| crystal | space group | system | method | remark | result |
|---|---|---|---|---|---|
| Al1 Ba1 Ga1 | No. 156 | neutral Ba_i center, supercell of 54 atoms | hybrid DFT (HSE06) | - | density of states within about 0.4 eV of the Fermi energy 0.496 states/eV per atom |
| barium chromate (BaCrO4) | No. 63 | (0 0 1) surface plane, film 11.9 angstroms in thickness | DFT (r2SCAN) | - | VBM depth below vacuum 7.1 eV |
| ordered Zr0.75Ti0.25O2 | No. 65 | - | DFT (LDA) | doubtful: it includes the strain energy of another functional's geometry | formation energy per atom -3.6 eV atom⁻¹ |
| Fe4 Ge2 Hf1 | No. 136 | - | DFT (r2SCAN) | - | density of states within about 0.4 eV of the Fermi energy 0.661 states/eV per atom; spin polarization near the Fermi level -35.58 %; maximum local spin moment 2.620 μB |
| C7 Ta4 V3 | No. 166 | - | PBEsol+DMFT | - | maximum long-time d-shell magnetic moment in the paramagnetic phase 0.185 μB; largest equal-time local magnetic moment of any d shell 1.761 μB |
| Bi1 Nb1 Ti5 Zr1 | No. 38 | - | PET-OMat-S (machine-learned potential) | - | K0 102 GPa |
| Ca5 Ga3 | No. 69 | Na_Ca center (4-fold site), 1 of 20 replaced | DFT (r2SCAN) | - | density of states within about 0.4 eV of the Fermi energy 0.727 states/eV per atom |
| In2 La1 Mg1 Pd4 | No. 166 | Cd_Mg center, 1 of 4 replaced | PET-MAD-S 1.6 (machine-learned potential) | - | substitutional energy 0.7 eV |
| MgAgCu2 | - | (100) film, about 10 Å thick ({110} on the underlying tetragonal axes) | DFT (r2SCAN) | - | vacuum work function 3.9 eV |
| SrTiSn3 | P63/mmc | (11-20) surface, 6.9 Å film | HISS | - | calculated bandgap energy 0.0 eV |
| CuCNS | P63mc | W substituting for Cu, 1 in 8 | DFT-PBEsol | doubtful: the moment doesn't fit the electron count, so bands are partly filled on this k-mesh | net μ_spin per cell 0.775 μB; maximum local spin moment 0.265 μB |
| Ca1 Mg8 Pt4 Sr2 Y1 | No. 8 | - | optPBE-vdW | - | density of states within about 0.4 eV of the Fermi energy 0.544 states/eV per atom |